Q: What does HSE06 on r2SCAN+rVV10 geometries give for an M-phase (P21/c) HfO2 (011) film with 8 layers of metal ions and vacuum on both sides (1 O replaced by NH on each surface per 37 Å² cell) (remark: not checked against measurements)?
A: The γ_surf (mean of both faces, relative to the crystal and free NH3 and H2O at 0 K) is 2.01 J m-2, the relative energy ΔE with the bulk m-phase (P21/c) and isolated NH3 and H2O at 0 K as reference states is 585.4 meV per cation and the ΔE per O → NH substitution vs. the bare slab (NH3 in, H2O out, negative if favorable) is 0.938 eV.

Q: What does LDA on r2SCAN+rVV10 geometries give for a free-standing (100) film of 6 cation layers cut from monoclinic (P21/c) Hf0.5Zr0.5O2 (Hf and Zr in alternate planes, with 2 NH3 taken up on each face per 27 Å² cell) (remark: not checked against measurements)?
A: The γ_surf (mean of both faces, relative to the crystal and free NH3 at 0 K) is 0.08 J m-2, the energy measured from the monoclinic (P21/c) bulk and a reservoir of free NH3 at 0 K is 22.8 meV per cation and the reaction energy per NH3 taken up by the bare film (negative if exothermic) is -1.574 eV.

Task: estimate the HSE06 on r2SCAN+rVV10 geometries result for an M-phase (P21/c) ZrO2 (001) film with 5 layers of metal ions and vacuum on both sides (no adsorbates) (remark: not checked against measurements).
Answer: γ_surf (mean of both faces) 1.47 J m-2, energy with respect to the bulk monoclinic (P21/c) phase 492.9 meV per cation and absolute difference in E_vac between the top and bottom surfaces 0.01 eV